Computed values

- pristine W(110), reaction MoF6 → MoF5* + F* at a full inhibitor layer of 3-hexyne (bound by hexyne → C6H9* + ½ H2; 3.4 per nm²), 1.48 nm² supercell, gas pressure 10 Pa: transition-state theory on rev-vdW-DF2//r2SCAN+rVV10 (remark: not checked against measurements; a product has no bond to the surface, and might desorb; each molecule is taken to wait as the bound ion; from a constrained structure, not a true saddle; its electronic state is in doubt; the adsorbed precursor is ionized, so this holds only at about one per cell; the product can fall back, so it assumes a further step that takes 1 s; with estimated vibrations) log10 of the net rate per site in s⁻¹, ignoring competing reactions (250 °C) -3.5, log10 of the net rate per site in s⁻¹, ignoring competing reactions (400 °C) -5.6, log10 of the net rate per site in s⁻¹, ignoring competing reactions (550 °C) -6.8
- formation of Cr(OH)2Cl2 from CrO2Cl2 and H2 via gas-phase addition: ωB97M-V//ωB97X-D3(BJ) (remark: not checked against measurements) activation enthalpy at 298 K (from separated reactants, singlet path) 127.8 kJ/mol
- the reaction RhH(PF3)2* → RhH(PF3)* + PF3* on Si-terminated MnP-type RhSi(011) (axes b < a < c): optB88-vdW//rev-vdW-DF2 (remark: the same calculation in rev-vdW-DF2 missed its lab check) activation barrier from the adsorbed reactant 1.25 eV
- Si(111):H (1 H per top Si), etch step (*Si)GeH(OH)2 + HF(g) + H2O(g) → *SiH + GeHF(OH)2(g) + H2O(g) (HF breaking the last Ge-Si back bond, with H2O as the proton's relay), cell area 1.15 nm²: r2SCAN+rVV10 (remark: this method missed its lab check on barriers) activation barrier (from the adsorbed state) 2.03 eV, transition-state energy (relative to the separated reactants) 0.83 eV, reverse barrier (from the adsorbed products) 1.79 eV, overall barrier (largest rise from any state to a later one, desorption included) 2.03 eV
- wurtzite AlN containing 33.3 at.% lutetium relative to total cations, unstressed, disorder represented by a single Al32Lu16N48 quasirandom cell: HSE06 on r2SCAN+rVV10 geometries (remark: this method missed its lab check) calculated band gap (counting any defect levels) 4.3 eV
- scandium monosilicide [#63], Sc excess of 0.2 at.%: r2SCAN + transition-state theory with r2SCAN vibrations (remark: this method missed its lab check on diffusion in compounds; a lower path may exist) Arrhenius activation energy at 300 °C of the net-transport (not tracer) diffusivity of Sc (along b) 3.79 eV, log10 of the net-transport (not tracer) diffusivity of Sc in cm²/s at 100 °C (along b) -53.2, log10 of the net-transport (not tracer) diffusivity of Sc in cm²/s at 300 °C (along b) -35.3, log10 of the net-transport (not tracer) diffusivity of Sc in cm²/s at 400 °C (along b) -30.4, prefactor of the net-transport (not tracer) diffusivity of Sc (along b) 0.01 cm²/s, activation volume of the net-transport (not tracer) diffusivity of Sc (along b) 0.84 atomic volumes
- BaGa4 [#139], crystal structure from r2SCAN: DFT (r2SCAN) product ρλ of resistivity and mean free path (constant mean free path, along a) 17.2 ×10⁻¹⁶ Ω m², product ρλ of resistivity and mean free path (constant mean free path, along c) 33.1 ×10⁻¹⁶ Ω m², product ρλ of resistivity and mean free path (constant mean free path, from the conductivity's mean over directions) 20.5 ×10⁻¹⁶ Ω m²
- elementary step Al(CH3)2F* + * → Al(CH3)2* + F* on Al3Ti(110) with Al termination: RPBE//rev-vdW-DF2 (remark: further bonds break past the saddle) activation barrier from the adsorbed reactant 0.62 eV, energy of the transition state relative to the gas-phase reactant 0.05 eV
- a free-standing (-111) film of 6 cation layers cut from monoclinic (P21/c) HfO2, bare, doped with 2 Lu for Hf and 1 O vacancy per 44 Å² cell, dopants in the middle layers: LDA on r2SCAN+rVV10 geometries (remark: not checked against measurements) solution energy (taking up bixbyite Lu2O3 and giving off monoclinic HfO2) 0.748 eV per Lu, magnitude of the change on doping in the vacuum-level step 0.09 eV
- gaseous Ti(SiCl2F)F3: ωB97X-D3(BJ) dipole moment 1.15 D
- a free-standing (001) film of 6 cation layers cut from antipolar orthorhombic (Pbca) HfO2, indexed on a 10.0 × 5.2 × 5.0 Å cell, with 5 H2O taken up on each face per 52 Å² cell: one-shot HSE06 on r2SCAN+rVV10 orbitals and geometries (remark: not checked against measurements; some molecules are loosely bound and turn easily; sensitive to the arrangement of H) change in ionisation energy from the bare film (from the bulk band edge, mean of both faces) -1.54 eV
- gaseous ZnC10H20N2S4 in the saturated vapor over solid Zn2(S2CNEt2)4, crystalline molecular solid, P21/c symmetry, primitive-cell Z = 2: PBE0-D4//rev-vdW-DF2 (remark: the same calculation in rev-vdW-DF2 missed its lab check on differences between like compounds; melting and decomposition are ignored; this method overstates metal-organics' vapor pressures, on average over tenfold) mole fraction (at the temperature where the vapor pressure is 1 Torr) 1
- amorphous form of In2O3, O atom (bonded to 4 In; 2.67 Å from the defect) at an O vacancy holding two H (charge 0; as two H on metals; the missing O was bonded to 4 In; nearest metals In at 1.8 Å, In at 2.4 Å, In at 2.5 Å, In at 3.1 Å and In at 3.7 Å): LAK on r2SCAN geometries (remark: such values missed their lab check; a learned potential made the glass) quadrupole coupling C_Q of ¹⁷O 3.72 MHz
- isolated neutral Ne–Ne diatomic system, lowest state found, V(r)/(Z_1Z_2e²/4πε_0r): scalar-relativistic r2SCAN (remark: this method missed its lab check on noble gases' repulsion below 80 eV) screening function (0.35 Å apart) 0.178, screening function (0.4 Å apart) 0.143, screening function (0.45 Å apart) 0.115, screening function (0.5 Å apart) 0.0936, screening function (0.6 Å apart) 0.0639, screening function (0.7 Å apart) 0.0466
- Hf-substituted rutile TiO2 (1 Hf_Ti per 8-f.u. cell), strained (110) film, lattice-matched in plane to MoO2, space group No. 8, Cm: r2SCAN+rVV10 (remark: not checked against measurements; for one orientation of the dopants) mean bond length of Ti 1.915 Å, shortest bond of Ti 1.811 Å, effective coordination number of Ti 5.4, largest displacement of Ti from its ideal site 0.30 Å, mean bond length of Hf 2.043 Å, shortest bond of Hf 2.017 Å
- FeB-type YNi [Pnma], r2SCAN structure, axes b < c < a: DFT-PBEsol product ρλ of resistivity and mean free path (constant mean free path, along a) 13.5 ×10⁻¹⁶ Ω m², product ρλ of resistivity and mean free path (constant mean free path, along b) 12.0 ×10⁻¹⁶ Ω m², product ρλ of resistivity and mean free path (constant mean free path, along c) 23.8 ×10⁻¹⁶ Ω m², product ρλ of resistivity and mean free path (constant mean free path, from the conductivity's mean over directions) 15.0 ×10⁻¹⁶ Ω m²
- the reaction Mo((CH3)3CN)(N(CH3)2)2* → Mo((CH3)3CN)(N(CH3)2)* + N(CH3)2* on Mo(321): harmonic transition-state theory on r2SCAN+rVV10//rev-vdW-DF2 (remark: the same calculation in rev-vdW-DF2 missed its lab check on barriers; a ligand is bound by another atom than usual) log10 of the backward rate constant in s⁻¹ (300 °C, per site at unit coverages) -2.3
- amorphous SiN:H containing 20 at.% hydrogen (modeled as Si44N62H26), reaction Si-H + HF → Si-F + H2 of one molecule with one Si-H bond, single representative site, d(Si–H) = 1.49 Å, attacked Si coordination: 1 H + 3 N, leaving H coordination: 1 Si: transition-state theory on r2SCAN+rVV10 (remark: not checked against measurements; the glass is a bond-switching model; may be several orders of magnitude too high; no tunnelling or back reaction) log10 of the rate constant in s⁻¹ (once the molecule is beside the bond, 25 °C) -18.1, log10 of the rate per bond in s⁻¹ (in equilibrium with the gas at 1 bar, 25 °C) -18.1
- bare Ru(0001), reaction Hf(NO3)4 → HfN4O12* (with its ring open) at a full inhibitor layer of acetylacetone (enol) (bound by Hacac → C5H7O2* + ½ H2; 2.5 per nm²), 1.57 nm² cell, gas at 10 Pa: transition-state theory on r2SCAN+rVV10 (remark: not checked against measurements; from a constrained structure, not a true saddle; the adsorbed precursor is ionized, so this holds only at about one per cell; the inhibitors move aside, over an unknown barrier; the rate leaves out the wait in a deeper state, so may be far too fast; the top may be a constrained point on the way into the layer; with estimated vibrations) Arrhenius activation energy of the reaction from the adsorbed state (250 °C) 0.70 eV, log10 of the prefactor of the reaction from the adsorbed state in s⁻¹ (250 °C) 12.1, log10 of the rate constant of the reaction from the adsorbed state in s⁻¹ (250 °C) 5.3
- vacancy–hydrogen complex with two H in one V_O in low-density amorphous InGaZnO4 (5.24 g/cm³), sample size 8 (sites that can act as electron traps), Fermi level at EC: hybrid DFT (HSE06) (remark: a learned potential made the glass; not checked against measurements) share of sites whose stable charge is +2 88 %, share of sites whose stable charge is +1 12 %
- the gas-phase reaction [MoH5]2 → 2 MoH5: ωB97M-V//PBE0-D3(BJ) (remark: not checked against measurements; unsure, as CCSD(T) disagrees) dissociation enthalpy at 298 K 287.1 kJ/mol, Gibbs energy of reaction at 298 K and 1 bar 229 kJ/mol, Gibbs energy of reaction at 500 K and 1 bar 191 kJ/mol, Gibbs energy of reaction at 700 K and 1 bar 153 kJ/mol
- amorphous In-Ga-Zn oxide (In:Ga:Zn = 2:1:2), O atom (neighbours Ga at 1.93 Å (which has 5 O), Zn at 1.98 Å (5 O), Zn at 2.00 Å (4 O), In at 2.13 Å (6 O)), defect-free, quenched sample 2, 1 eV broadening, energy scale calibrated to ZnO's measured peak: LAK with a full core hole on r2SCAN geometries (remark: such values missed their lab check; a learned potential made the glass) onset of the O K-edge absorption (where the cross-section reaches 0.25 Mb) 532.48 eV, centroid of the O K-edge absorption (over 528 to 548 eV) 538.83 eV, peak energy of the O K-edge absorption (1st of 3 peaks) 534.9 eV, peak energy of the O K-edge absorption (2nd of 3 peaks) 537.9 eV, peak energy of the O K-edge absorption (3rd of 3 peaks) 541.2 eV
- Mn in place of Ti at the 180° domain wall on (100) in tetragonal BaTiO3, with a and b clamped to SrTiO3, charge 0, defect at (0.5, 0.5, 0.5) of the non-polar parent's cell, one defect per 65 Å² of wall: HSE06 on r2SCAN+rVV10 geometries (remark: not checked against measurements) binding energy to the wall (positive if they attract) 0.010 eV, size of its energy difference between the two domains 0.000 eV
- RuAl [Pm-3m], free-standing 1.9 nm thick (110) film, 9 atomic layers: RPBE on rescaled r2SCAN geometries (remark: not checked against measurements) excess energy over the bulk crystal (0 K) 0.186 eV/atom, excess energy per nominal surface area (0 K) 2.08 J/m²